{"compound": "Ir2LaB2C", "space_group": "I4/mmm", "system": "r2SCAN structure", "method": "HSE06 hybrid DFT", "product of bulk resistivity and electron mean free path for current along a, with constant mean free path [×10⁻¹⁶ Ω m²]": 12.0, "product of bulk resistivity and electron mean free path for current along c, with constant mean free path [×10⁻¹⁶ Ω m²]": 15.9, "ρλ product (constant mean free path, from the direction-averaged conductivity) [×10⁻¹⁶ Ω m²]": 13.1}
{"compound": "Al2PdLi", "space_group": "Fm-3m", "system": "r2SCAN structure", "method": "LAK", "resistivity–mean free path product, constant-λ approximation [×10⁻¹⁶ Ω m²]": 10.8}
{"compound": "NiMoP", "space_group": "P-62m", "system": "r2SCAN structure", "method": "DFT (PBEsol)", "product of bulk resistivity and electron mean free path for current along a, with constant mean free path [×10⁻¹⁶ Ω m²]": 16.0, "product of bulk resistivity and electron mean free path for current along c, with constant mean free path [×10⁻¹⁶ Ω m²]": 16.8, "ρλ product (constant mean free path, from the direction-averaged conductivity) [×10⁻¹⁶ Ω m²]": 16.2}
{"compound": "Co2HfSi2", "space_group": "I4/mmm", "system": "r2SCAN structure", "method": "DFT (PBEsol)", "product of bulk resistivity and electron mean free path for current along a, with constant mean free path [×10⁻¹⁶ Ω m²]": 16.2, "product of bulk resistivity and electron mean free path for current along c, with constant mean free path [×10⁻¹⁶ Ω m²]": 8.17, "ρλ product (constant mean free path, from the direction-averaged conductivity) [×10⁻¹⁶ Ω m²]": 12.2}
{"compound": "Sn4La3", "space_group": "Cmcm", "system": "r2SCAN structure, axes a < b < c", "method": "HSE06 hybrid DFT", "product of bulk resistivity and electron mean free path for current along a, with constant mean free path [×10⁻¹⁶ Ω m²]": 33.5, "(ρ₀λ)_b, constant mean free path [×10⁻¹⁶ Ω m²]": 54.9, "product of bulk resistivity and electron mean free path for current along c, with constant mean free path [×10⁻¹⁶ Ω m²]": 31.8, "ρλ product (constant mean free path, from the direction-averaged conductivity) [×10⁻¹⁶ Ω m²]": 37.8}
{"compound": "PdIn", "space_group": "Pm-3m", "method": "r²SCAN (VASP)", "remark": "not checked against measurements", "resistivity–mean free path product, constant-λ approximation [×10⁻¹⁶ Ω m²]": 9.06}
{"compound": "Au3K2", "space_group": "Immm", "system": "r2SCAN structure, axes a < b < c", "method": "r²SCAN + SOC", "product of bulk resistivity and electron mean free path for current along a, with constant mean free path [×10⁻¹⁶ Ω m²]": 22.1, "(ρ₀λ)_b, constant mean free path [×10⁻¹⁶ Ω m²]": 20.8, "product of bulk resistivity and electron mean free path for current along c, with constant mean free path [×10⁻¹⁶ Ω m²]": 64.6, "ρλ product (constant mean free path, from the direction-averaged conductivity) [×10⁻¹⁶ Ω m²]": 27.6}
{"compound": "La2AuP2O", "space_group": "C2/m", "system": "r2SCAN structure, axes b < c < a", "method": "r2SCAN meta-GGA", "remark": "its Fermi surface is small, so slight doping could change this greatly; it has a gap, or nearly one, in some functional, so may be no metal", "ρλ product (constant mean free path, from the direction-averaged conductivity) [×10⁻¹⁶ Ω m²]": 609}